cubic Ba3 O4 Sr1 [#221] | r2SCAN0 | formation energy -2.77 eV per atom
monoclinic N4 Ta2 Zn1 [#9], ISPIN = 1 | DFT-r2SCAN | formation energy -1.00 eV per atom
tetragonal Cd3 Mg2 Se5 [#119] | r2SCAN+rVV10 | formation energy -1.01 eV per atom
trigonal Al1 H1 Sn1 Sr1 [#156] | r2SCAN+rVV10 | formation energy -0.56 eV per atom
tetragonal Si1 Sn3 [#115] | r2SCAN+rVV10 | formation energy 0.11 eV per atom
YCu4Si2 [Cmmm] | DFT-r2SCAN | formation energy -0.42 eV per atom
SrLaPt [Pnma] | r2SCAN+rVV10 | formation energy -0.77 eV per atom
orthorhombic Hg2 S3 Zn1 [#36] | DFT-r2SCAN | formation energy -0.46 eV per atom
spinel CdSc2S4 | DFT-r2SCAN | formation energy -1.82 eV per atom
orthorhombic Co1 F3 H1 [#62] | r2SCAN+U | formation energy -2.04 eV per atom
NbMo3B4 [Amm2] | DFT-r2SCAN | formation energy -0.61 eV per atom
monoclinic Sb4 Se1 Te5 [#10] | r2SCAN+rVV10 | formation energy -0.16 eV per atom
hexagonal Cu1 Er1 Ge1 [#186] | DFT-PBEsol | formation energy -0.73 eV per atom
Nd2CuO4-type La2PdO4, ISPIN = 1 | DFT-r2SCAN | formation energy -2.82 eV per atom
hexagonal Nd1 Pt1 Sb1 [#186] | DFT-r2SCAN | formation energy -1.26 eV per atom
orthorhombic C1 Nb3 Zr1 [#62] | DFT-r2SCAN | formation energy -0.15 eV per atom